DFT results

According to SevenNet-l3i5 (machine-learned potential), Ge5Si4C (Imm2) (+0.5% biaxial strain parallel to (001)) has a mean atomic volume of 20 A^3/atom.